Computed values

We ran HSE06+D3(BJ) on Sb substituting for Se in Ta3ReS6Se2 [Cm] (1 in 4) and found that its electronic DOS in a window of about ±0.4 eV centered on the Fermi energy is 0.189 states/eV per atom. When a neutral Sc-on-Sb antisite (site 1 of 2) in Sc4Sb2PS [P2/m] (32-atom cell) is calculated with r2SCAN meta-GGA, the electronic DOS in a window of about ±0.4 eV centered on the Fermi energy is 0.528 states/eV per atom. When a neutral Ge vacancy (site 3 of 3) in hexagonal Pd$_2$Ni$_{12}$Ge$_7$ [P-6, #174] (42-atom cell) is calculated with optB88-vdW, the electronic DOS in a window of about ±0.4 eV centered on the Fermi energy is 0.581 states/eV per atom. We ran WC on Cd at the Sb position in tetragonal Sr$_2$Pd$_4$P$_3$Sb [P-4m2, #115] (1 in 4) and found that its electronic DOS in a window of about ±0.4 eV centered on the Fermi energy is 0.502 states/eV per atom. We ran r²SCAN+SOC on Cd at the In position (site 4 of 4) in tetragonal Ca$_2$LaIn$_9$ [P4/mmm, #123] (1 in 18) and found that its electronic DOS in a window of about ±0.4 eV centered on the Fermi energy is 0.461 states/eV per atom. When Sr3Ir4Ga4 [I-42m] is calculated with r2SCAN meta-GGA, the electronic DOS in a window of about ±0.4 eV centered on the Fermi energy is 0.528 states/eV per atom. When a neutral Ti-on-Al antisite in tetragonal TiMn$_2$Al [P4/mmm, #123] (32-atom cell) is calculated with DFT (PBEsol), the electronic DOS in a window of about ±0.4 eV centered on the Fermi energy is 0.797 states/eV per atom, the electron spin polarization in an energy window around E$_F$ is -52.83 %, the total magnetic moment per cell is 21.39 μ_B and the maximum site-projected spin moment is 1.681 μ_B. When Ti at the Zr position in orthorhombic ZrTa$_3$C$_4$ [Pmmm, #47] (1 in 4) is calculated with DFT (PBEsol), the electronic DOS in a window of about ±0.4 eV centered on the Fermi energy is 0.320 states/eV per atom. When monoclinic WP$_2$ [C2/m, #12] is calculated with HISS, the electronic DOS in a window of about ±0.4 eV centered on the Fermi energy is 0.194 states/eV per atom. We ran MGGAC on substitutional La (14-fold site) in A15 W (1 in 32) and found that its electronic DOS in a window of about ±0.4 eV centered on the Fermi energy is 0.482 states/eV per atom. When CSi3 [Pmmn] is calculated with r²SCAN+rVV10, the electronic DOS in a window of about ±0.4 eV centered on the Fermi energy is 0.072 states/eV per atom. When a neutral Ir vacancy in tetragonal ZrTaIr$_2$ [P4/mmm, #123] (32-atom cell) is calculated with HSE06 hybrid DFT, the electronic DOS in a window of about ±0.4 eV centered on the Fermi energy is 0.520 states/eV per atom.